At the r2SCAN + Kubo-Greenwood on PBEsol geometries level, Nb randomly substituted for Al in nickel monoaluminide (space group Pm-3m) (defect site fraction 6.1/100 overall, 12% on Al sites, FM initial guess, static ions, mean over x, y and z) (remark: some moments ended antiparallel, which may not be the lowest order; this functional tends to overestimate metals' moments) shows a spin-up residual resistivity (spin parallel to the initial moments) of 150 uOhm cm and a residual electrical resistivity of the down-spin subband alone (initial moments taken as spin up) of 140 uOhm cm.